DFT results

At the r2SCAN+rVV10 level, antipolar orthorhombic (Pbca) Hf0.5Zr0.5O2 with La on 6.25% of the cation sites and compensating vacancies on 1.56% of the O sites (clamped to the polar phase's (001) plane at -1% biaxial strain, in its own lowest orientation, one quasi-random Hf15Zr15La2O63 cell) shows an effective coordination number of O of 3.4 and a mean bond length of O of 2.138 Å.
According to HSE06 on r2SCAN geometries, an O atom (bonded to 2 In and 2 Zn at 1.94 to 2.29 Å) in amorphous In-Ga-Zn-O (In:Ga:Zn = 1:1:2) (defect-free, quenched sample 2) (remark: such values missed their lab check; a learned potential made the glass) has a quadrupole coupling C_Q of ¹⁷O of 2.01 MHz.
At the r2SCAN+rVV10 level, the reaction O-BCl2* + NH3 → O-BCl(NH2)* + HCl (co-reactant's ligand exchange; following O-H* + BCl3 → O-BCl2* + HCl; the grafted B is bonded to one O of the surface) on silanol-terminated SiO<sub>2</sub>(101) in the α-cristobalite structure, α<sub>OH</sub> = 4.9 OH/nm² (single silanols only) (1.63 nm² cell) (remark: this method missed its lab check on barriers) shows an activation barrier (from the adsorbed state) of 1.01 eV and a transition-state energy (relative to the separated reactants) of -0.56 eV.
At the PBEsol ΔSCF on r2SCAN+rVV10 geometries level, an N atom (bonded to 2 C, and to Si of the surface) of intact adsorbed pyridine on bare, unpassivated NiSi(010) (space group No. 62, Pnma setting, b shortest) (coverage 0.89 per nm²) (remark: not checked against measurements; the thin slab distorts; the surface is metastable, as it has a lower form) shows a core-level N 1s binding-energy shift (relative to N bonded to 2 C in gaseous pyridine, after adding the adsorbate-free surface's work function) of -0.96 eV.
According to rev-vdW-DF2//r2SCAN+rVV10, the reaction MoCl5 → MoCl4* + Cl* at a full inhibitor layer of bis(dimethylamino)dimethylsilane (bound by SiMe2(NMe2)2 → SiC6H17N2* + ½ H2; 0.7 per nm²) on clean cobalt (0001) surface (1.47 nm² cell) (remark: not checked against measurements; other bonds change too) has a transition-state energy (relative to the separated reactants) of -4.17 eV and a reaction energy (from the separated reactants to the adsorbed products) of -4.91 eV.
At the PBEsol ΔSCF on r2SCAN geometries level, Al on Ga's site next to Si on Ga's site in InGaZnO4 in P2/m (Ga and Zn ordered in rows, charge +1, atom: O with 1 Si at 1.63 Å and 2 Zn at 2.02 to 2.03 Å, 1.6 Å from the defect) (remark: such values missed their lab check) shows a core-level O 1s binding-energy shift (relative to the same site in the perfect crystal) of 0.82 eV and a core-level O 1s binding-energy shift (relative to the mean over O's sites in the perfect crystal) of 0.92 eV.
At the rev-vdW-DF2 level, one Sn-for-Si substitution 0.6 Å deep in C54-type TiSi<sub>2</sub>(111) with Si termination (axes a < b < c) (remark: the clean surface is partly reconstructed) shows a height of Sn above the clean surface's top atoms of 0.03 Å, a displacement of Sn from the lattice site of 0.66 Å, a distance from Sn to the nearest Si of 2.65 Å, a distance from Sn to the nearest Ti of 2.66 Å, a Bader charge of Sn of -0.33 e and a largest displacement of a host atom of 0.19 Å.
According to r2SCAN+rVV10, Sr-doped m-Hf<sub>0.5</sub>Zr<sub>0.5</sub>O<sub>2</sub> (P21/c), 6.25 cat% Sr, with 3.12% compensating O vacancies (clamped to the polar phase's (111) plane at +2% biaxial strain, in its own lowest orientation, one quasi-random Hf15Zr15Sr2O62 cell) has a mean Born effective charge of Sr of 2.68 e, a mean Born effective charge of Hf of 5.15 e, a mean Born effective charge of Zr of 5.20 e and a mean Born effective charge of O of -2.59 e.